Simulation summary

Interstitial Ti in Si (silicon) (q = +1, 3 unpaired spins) was studied in PBEsol (partly with r2SCAN force constants) + T-matrix (remark: not checked against measurements; leaves out scattering by the defect's spin or reorientation), where its resonant phonon-scattering frequency equals 6.9 THz.

Within HSE06 (partly with r2SCAN force constants) + T-matrix, O at the P position in GaP (gallium phosphide) (charge state +1) (remark: not checked against measurements; the defect's scattering is probably a little low; a weak resonance can come from the cell's size) is found to have a resonant phonon-scattering frequency of 2.0 THz.

A vacancy on O's site in alpha-gallium oxide (charge state q = 0) was studied in r2SCAN + T-matrix (remark: not checked against measurements; the change in the bonds probably reaches beyond the atoms calculated; a lower structure may have been missed; this charge state may not be the stable one), where its resonant phonon-scattering frequency equals 1.4 THz.

Within r2SCAN + T-matrix, Sb at the B position in cubic BN (boron nitride) (space group F-43m) (charge state q = 0) (remark: not checked against measurements) is found to have a resonant phonon-scattering frequency of 5.3 THz.

Ga at the Al position in alpha-alumina (defect charge -2, Ga relaxes away from the ideal site) was studied in HSE06 (partly with r2SCAN force constants) + T-matrix (remark: not checked against measurements; the defect's scattering is probably a little low; a weak resonance can come from the cell's size), where its resonant phonon-scattering frequency equals 3.2 THz.

Within r2SCAN + T-matrix, Sb at the B position in cubic boron arsenide (space group F-43m) (charge state +2) (remark: not checked against measurements) is found to have a resonant phonon-scattering frequency of 3.0 THz.

A substitutional Ba atom in cubic diamond (carbon) (charge state q = 0) was studied in r2SCAN + T-matrix (remark: not checked against measurements), where its resonant phonon-scattering frequency equals 5.4 THz.

Within r2SCAN + T-matrix, interstitial W in 4H-SiC (space group P63mc) (4H polytype, neutral) (remark: not checked against measurements) is found to have a resonant phonon-scattering frequency of 4.1 THz.

C at the As position in InAs (indium arsenide) (charge state -1) was studied in PBEsol (partly with r2SCAN force constants) + T-matrix (remark: not checked against measurements; the defect's scattering is probably a little low; a weak resonance can come from the cell's size; the host's gap nearly or wholly closes in this functional), where its resonant phonon-scattering frequency equals 2.4 THz.

Within PBEsol (partly with r2SCAN force constants) + T-matrix, Er at the Si position in beta-silicon nitride (space group P63/m) (charge state -1) (remark: not checked against measurements; the defect's scattering is probably a little low; a weak resonance can come from the cell's size; this method makes the pure crystal's conductivity far too high) is found to have a resonant phonon-scattering frequency of 2.2 THz.

S on O's site in ZnInGaO4 (space group R3m) (ordered model, (1 Ga + 3 Zn)-coordinated O site, neutral) was studied in HSE06 (partly with r2SCAN force constants) + T-matrix (remark: not checked against measurements; the real, disordered material conducts heat much less well), where its resonant phonon-scattering frequency equals 2.5 THz.

Cl at the As position in GaAs (gallium arsenide) (neutral, Cl relaxed off-center) was studied in r2SCAN + T-matrix (remark: not checked against measurements; rough, as an atom is too loosely held to be harmonic), where its resonant phonon-scattering frequency equals 1.1 THz.

Ni at the Al position in AlN (aluminum nitride) (neutral defect with 3 unpaired electrons) was studied in HSE06 (partly with r2SCAN force constants) + T-matrix (remark: not checked against measurements; leaves out scattering by the defect's spin or reorientation), where its resonant phonon-scattering frequency equals 5.6 THz.

Within HSE06 (partly with r2SCAN force constants) + T-matrix, interstitial Cu in ZnO (zinc oxide) (charge state +1) (remark: not checked against measurements; the defect's scattering is probably a little low; a weak resonance can come from the cell's size) is found to have a resonant phonon-scattering frequency of 2.0 THz.

Within HSE06 (partly with r2SCAN force constants) + T-matrix, Sb at the P position in c-boron phosphide (charge state q = 0) (remark: not checked against measurements) is found to have a resonant phonon-scattering frequency of 4.5 THz.

Ag at the Ga position in GaN (gallium nitride) (charge state -2) was studied in r2SCAN + T-matrix (remark: not checked against measurements; the defect's scattering is probably a little low; a weak resonance can come from the cell's size), where its resonant phonon-scattering frequency equals 2.1 THz.

Within HSE06 (partly with r2SCAN force constants) + T-matrix, interstitial B in AlAs (aluminum arsenide) (charge state +1) (remark: not checked against measurements; the defect's scattering is probably a little low; a weak resonance can come from the cell's size; from a small supercell, whose images affect the defect strongly) is found to have a resonant phonon-scattering frequency of 1.9 THz.

Within r2SCAN + T-matrix, Zr on Sn's site in rutile SnO2 (space group P42/mnm) (neutral) (remark: not checked against measurements) is found to have a resonant phonon-scattering frequency of 2.8 THz.

Within r2SCAN + T-matrix, interstitial H in wurtzite beryllium oxide (space group P63mc) (charge state +1) (remark: not checked against measurements; the defect's scattering is probably a little low; a weak resonance can come from the cell's size; rough, as an atom is too loosely held to be harmonic) is found to have a resonant phonon-scattering frequency of 4.1 THz.

Sb at the P position in InP (indium phosphide) (charge state q = 0) was studied in PBEsol (partly with r2SCAN force constants) + T-matrix (remark: not checked against measurements), where its resonant phonon-scattering frequency equals 1.4 THz.

Within r2SCAN + T-matrix, Mo at the Al position in zinc-blende aluminum phosphide (space group F-43m) (q = +1, 2 unpaired spins) (remark: not checked against measurements; the defect's scattering is probably a little low; a weak resonance can come from the cell's size; leaves out scattering by the defect's spin or reorientation) is found to have a resonant phonon-scattering frequency of 2.8 THz.

Vanadium at the Si position in zinc-blende GeSi (modeled as ordered, net defect charge -1 e, N↑ − N↓ = 2) was studied in HSE06 (partly with r2SCAN force constants) + T-matrix (remark: not checked against measurements; leaves out scattering by the defect's spin or reorientation; from a small supercell, whose images affect the defect strongly; the real, disordered material conducts heat much less well), where its resonant phonon-scattering frequency equals 2.3 THz.